First-principles data

Q: What does HSE06 at r²SCAN's lattice give for Ga on As's site next to S on As's site in zinc-blende GaAs (F-43m) (charge +1, Cs symmetry, atom: the defect's S, with 4 Ga as neighbours) (remark: the ground state's spin is unsure)?
A: The Einstein frequency along the stiffest axis (all other atoms fixed, 64-site supercell, single k-point) is 257 cm^-1.

Q: What does PBEsol on HSE06 geometries give for a Ca_{Al} center in 2H-aluminum nitride (charge 0, spin 1/2, about Cs symmetry, nucleus: N with 4 Al at 1.86 to 1.90 Å, 2.78 Å from the atom with the most spin, mean of 2 alike)?
A: The isotropic ¹⁴N hfcc is 1.91 MHz, the ¹⁴N dipolar HFCC A_dip (A∥ = A_iso + 2A_dip) is 3.56 MHz, the ¹⁴N nuclear quadrupole coupling constant is -0.09 MHz and the spin density integrated over the atom's Voronoi cell is 0.066 electrons.

Q: What does PBEsol give for the band of the bend of CH bonded to two C and Hf (the 6th highest in wavenumber of 6 such; 3 modes per cell) at the reacting site before the step O-Hf(C5H5)(NMe2)(OH)* + H2O → O-Hf(C5H5)(OH)2* + HNMe2 (earlier: HfCp(NMe2)3 binds at O-H and loses NMe2 as HNMe2, then H2O replaces the grafted group's NMe2 with OH, releasing HNMe2) on hydroxylated (101) face of α-cristobalite SiO2 with 4.9 OH nm⁻² present as single silanols (slab model with a cell area of 1.6 nm²) (remark: such values missed their lab check in r2SCAN+rVV10)?
A: The intensity-weighted band center in the harmonic approximation is 793 cm^-1.

Task: estimate the r2SCAN result for interstitial Ar in MoN (Pnma) (Ar takes a site of N and pushes that atom out, under 1 bar of Ar, if no compound forms) (remark: not checked against measurements; the defect's cell may have distorted, which slightly raises its energy; the small cell strains the interstitial, raising its energy).
Answer: log10 of the equilibrium concentration of dissolved Ar in atoms per host atom at 100 °C -179.0, log10 of the equilibrium concentration of dissolved Ar in atoms per host atom at 400 °C -102.3 and log10 of the equilibrium concentration of dissolved Ar in atoms per host atom at 800 °C -66.8

Task: estimate the G0W0@ωB97X-D3(BJ)//ωB97X-D3(BJ) result for gaseous Co(vtms)(CO)2(NO) (name: dicarbonyl(nitrosyl)(vinyltrimethylsilane)cobalt) (remark: not checked against measurements; spin-contaminated).
Answer: EB of occupied level 37 (numbered from the HOMO, degenerate levels grouped) 22.1 eV, EB of occupied level 38 (numbered from the HOMO, degenerate levels grouped) 22.1 eV, EB of occupied level 39 (numbered from the HOMO, degenerate levels grouped) 23.0 eV, EB of occupied level 40 (numbered from the HOMO, degenerate levels grouped) 24.5 eV, EB of occupied level 41 (numbered from the HOMO, degenerate levels grouped) 34.9 eV and EB of occupied level 42 (numbered from the HOMO, degenerate levels grouped) 35.7 eV

Task: estimate the HSE06 result for the V_{O}-Sr_{Hf} complex in HfZrO4 (HZO) (Pc) (polar orthorhombic phase, Hf and Zr in alternate (001) planes, charge +1, spin 1/2, on the O site with 2 Hf and 1 Zr at a mean 2.11 Å, about C1 symmetry, nucleus: Hf with 7 O at 2.09 to 2.23 Å, 3.81 Å from the atom with the most spin) (remark: this charge is never the stable one; the isotropic part lacks core polarization).
Answer: smallest-magnitude principal value of the ¹⁷⁷Hf hyperfine tensor -8.53 MHz, intermediate-magnitude principal value of the ¹⁷⁷Hf hyperfine tensor -11.7 MHz and ¹⁷⁷Hf principal hyperfine coupling constant (largest in magnitude) -12.3 MHz

Task: estimate the r²SCAN+rVV10 result for a surface N atom (bonded to 5 Ti, and to Si of the adsorbate; 0.3 Å above the adsorbate-free surface's top heavy atom) beside intact adsorbed Si(nPr)(OMe)3 on clean (100) surface of TiN (adsorbed at an areal density of 0.56/nm²).
Answer: d_min(N–Ti) 2.20 Å, largest bond length d(N–Ti) 2.43 Å and N–Si bond length to the adsorbate 1.78 Å

Q: What does PBEsol on r²SCAN+rVV10 geometries give for perovskite-phase CaTiO3 with Na occupying 1 of the Ca sites and Ta occupying 1 of the Ti sites in 8 formula units (one special quasirandom structure, stress-free, space group P1, pseudo-cubic axes ordered a ≤ b ≤ c) (remark: not checked against measurements)?
A: The mean Z*aa(O) is -3.08 e, the bb component of the Born effective charge tensor averaged over O sites is -3.06 e and the avg. O Born effective charge (BEC, cc component) is -3.02 e.

Q: What does r²SCAN+rVV10 give for a surface N atom (bonded to 2 Si, and to N of the adsorbate; 0.3 Å below the adsorbate-free surface's top heavy atom) beside intact adsorbed N2O on pristine (0001) facet of β-phase Si3N4 (adsorbed at an areal density of 0.67/nm²) (remark: the surface is metastable, as it has a lower form)?
A: The d_min(N–Si) is 1.74 Å, the largest bond length d(N–Si) is 1.75 Å and the surface–adsorbate N–N bond distance is 1.37 Å.

Task: estimate the HSE06 on r²SCAN geometries result for a Ga atom (bonded to 4 O; 3.27 Å from the defect) at an O vacancy (charge +2; the missing O was bonded to 2 Ga and 1 Zn; nearest metals Zn at 2.4 Å, Ga at 2.5 Å, Ga at 2.8 Å, Ga at 2.9 Å and Zn at 3.3 Å) in non-crystalline Ga-Zn oxide of metal composition Ga:Zn = 2:1 (remark: such values missed their lab check; a learned potential made the glass).
Answer: ⁷¹Ga QCC (C_Q) -14.3 MHz

Q: What does HSE06 give for the Y_{Hf}-N_{O} complex in baddeleyite-type hafnium dioxide (charge +3, spin 1/2, on the O site with 3 Hf at a mean 2.08 Å, about C1 symmetry, nucleus: Hf with 7 O at 2.03 to 2.31 Å, 3.08 Å from the atom with the most spin) (remark: the isotropic part lacks core polarization)?
A: The Hf-177 isotropic HFCC is 21.2 MHz and the axial part (A∥ − A_iso)/2 of the ¹⁷⁷Hf hyperfine tensor is 1.95 MHz.

Q: What does r²SCAN+rVV10 give for tetragonal (P42/nmc) ZrO2:Y,H with Y at a cation-site fraction of 6.25% and H at an anion-site fraction of 3.12% (fully relaxed, single Zr30Y2O62H2 SQS) (remark: not checked against measurements)?
A: The VRH bulk modulus is 189 GPa and the shear modulus (Voigt–Reuss–Hill average) is 76 GPa.